According to PBEsol, tetragonal SrMg2PtGa(100) (I4mm) (4.4 Å film) has a workfunction of 2.94 eV.
According to r2SCAN, the (100) surface of Ti3MoGa2 (Cmmm) (4.3 Å film) has a workfunction of 3.92 eV.
According to HSEsol+SOC, a film with its surfaces parallel to the (10-10) planes of Rh2In2Sn (about 8 Å thick (on the ordered crystal's own axes), with Al for the outermost In) (remark: doubtful) has a workfunction of 4.58 eV.
According to LDA, a film with its surfaces parallel to the (001) planes of Y5InTe4 (about 9 Å thick (on the ordered crystal's own axes)) has a workfunction of 3.50 eV.
At the WC level, monoclinic Au4Ag5In(100) (C2/m) (7.2 Å film) shows a workfunction of 4.38 eV.
At the r2SCAN level, tetragonal Mo3Cr(110) (P4/mmm) (6.5 Å film) shows a workfunction of 4.72 eV.
At the r2SCAN+D3(BJ)-ATM level, rhombohedral MgSc2Se(11-20) (R-3m) (5.4 Å film) shows a workfunction of 3.21 eV.
According to PBEsol, a (110) film of GdAl (about 8 Å thick) has a workfunction of 3.57 eV.
At the rVV10 level, a two-dimensional crystal of monoclinic NbAsSe5 (P21/m) (1 layer) shows a workfunction of 4.94 eV.
At the PBEsol level, the (111) surface of Y3Al (Pm-3m) (8.2 Å film) shows a workfunction of 3.54 eV.
At the r2SCAN level, hexagonal LuAuSi(11-20) (P-6m2) (6.4 Å film) (remark: doubtful) shows a workfunction of 4.25 eV.
According to optB88-vdW, tetragonal ordered LaIn0.5Ga0.5(110) (P4/mmm) (5.4 Å film) has a workfunction of 3.07 eV.